6H-barium ruthenate in P63/mmc
functional: DFT-r2SCAN
elastic tensor component C11: 246 GPa
elastic tensor component C12: 95.9 GPa
elastic tensor component C13: 99.0 GPa
elastic tensor component C33: 239 GPa
elastic tensor component C44: 47.0 GPa

KTaCl6 (potassium hexachlorotantalate(V)) in C2/c
functional: r2SCAN+rVV10
bulk-to-shear modulus ratio: 2.04
longitudinal speed of sound: 2.82 km s⁻¹
v_t: 1.54 km s⁻¹
average sound velocity: 1.71 km s⁻¹
Debye characteristic temperature: 172 K
theoretical minimum κ_L: 0.37 W/m-K